DFT results

LiCa2Mg3Au6 in Cmmm / MACE-MPA-0 (machine-learned potential) / atomic volume: 20.0 A^3/atom
Ru2Ni in P-62m / LDA / atomic volume: 12.2 A^3/atom
NbAsP in P4/nmm / LDA / atomic volume: 15.5 A^3/atom
NbRuAl in P-6m2 / SCAN / atomic volume: 15.4 A^3/atom
WSe3 in Imma / HISS / atomic volume: 22.4 A^3/atom
Cu4HgO5 in I4/m / r²SCAN / atomic volume: 10.5 A^3/atom
Ag2AlGaSe2Te2 in C2 / PBEsol / atomic volume: 26.9 A^3/atom
Zr2P2S in I4/mmm / r²SCAN / atomic volume: 30.6 A^3/atom
PdNiSi2 in Cm / MACE-MPA-0 (machine-learned potential) / atomic volume: 13.0 A^3/atom
BeCd3Te4 in I-42m / LAK / atomic volume: 33.4 A^3/atom
NbAgNi4 in F-43m / LDA / atomic volume: 11.9 A^3/atom
CoMn in Pm-3m / r2SCAN-L / atomic volume: 11.5 A^3/atom